DFT results

r2SCAN run on cubic InY3N4 [Pm-3m, #221] finished: formation enthalpy = -1.4 eV/atom
MACE-MPA-0 (machine-learned potential) run on trigonal Al3BiLa2O9 [P-3m1, #164] finished: formation enthalpy = -3.0 eV/atom
PET-OMat-S (machine-learned potential) run on tetragonal NbTi3HfN5 [I4mm, #107] finished: formation enthalpy = -1.6 eV/atom
MACE-MPA-0 (machine-learned potential) run on rhombohedral HgCa2B2O6 [R-3m, #166] finished: formation enthalpy = -2.4 eV/atom
r2SCAN+SOC run on YTaSe2Te2 [P-6m2] (remark: doubtful: it includes the strain energy of another functional's geometry) finished: formation enthalpy = -0.8 eV/atom
optB86b-vdW run on trigonal AlGaPSb [P3m1, #156] finished: formation enthalpy = -0.3 eV/atom
r2SCAN run on monoclinic AlGa3As3Sb [Cm, #8] finished: formation enthalpy = -0.4 eV/atom
PBEsol run on monoclinic Pb2SSe [P2/m, #10] finished: formation enthalpy = -0.5 eV/atom
PW91 run on trigonal VZrHfO6 [P3m1, #156] finished: formation enthalpy = -3.0 eV/atom
r2SCAN run on ZrPtSi2 [Pmma] finished: formation enthalpy = -0.7 eV/atom
PBEsol run on tetragonal Ru2Si3 [P-4c2] finished: formation enthalpy = -0.7 eV/atom
LAK run on tetragonal WTa [P4/nmm, #129] finished: formation enthalpy = -0.1 eV/atom